Simulation summary

| Compound | Space group | Method | Remark | ΔHf [eV atom⁻¹] |
|---|---|---|---|---|
| Cu4NiPtCo2 | #156 | HSE | doubtful: it includes the strain energy of another functional's geometry | -0.01 |